Simulation summary

GGA-PBEsol run on TiPtNi2Si4 in Pm, monoclinic, at the lattice parameters of ZrPtNi2Si4 finished: density of electronic states g(E) within roughly 0.2 eV on either side of the Fermi level = 0.471 states/eV per atom
GGA-PBEsol run on Ni2Al5 in R-3m, rhombohedral finished: density of electronic states g(E) within roughly 0.2 eV on either side of the Fermi level = 0.393 states/eV per atom